First-principles data

| Formula | Space group | Case | measured | Functional | Result |
|---|---|---|---|---|---|
| Cs13Fe17O32 | #82 | - | - | r2SCAN+U | density 4.74 g/cc; energy above the convex hull of competing phases 64 meV per atom |
| FeMoO4 (iron(II) molybdate) | #109 | - | FeMoO4 (β (MnMoO4 type, monoclinic), C2/m): density = 4.368 g/cm³ (X-ray density) | hybrid DFT (HSE06) | calculated minimum direct band gap 1.62 eV; density 5.53 g/cc; energy above the convex hull of competing phases 91 meV per atom |
| Sr3FeN3 | P63/m | - | - | DFT (r2SCAN) | ΔEf -0.81 eV atom⁻¹ |
| NiScAlS4 | Pnma | - | - | r2SCAN+rVV10 | calculated minimum direct band gap 1.59 eV |
| NiMnCr2O6 | #146 | along: 0 0 1 | - | r2SCAN+U | ideal strength under tension parallel to c 39.2 GPa; tensile strain at maximum stress 18 % |
| MgAl2SnSb4 | #121 | - | - | r2SCAN+rVV10 | ΔEf -0.20 eV atom⁻¹ |
| Pd3InSi4 | #2 | - | - | DFT (r2SCAN) | net spin moment 0.00 Bohr magnetons per atom |
| K2FeTe2 | #72 | - | - | DFT (r2SCAN) | calculated bandgap 1.15 eV |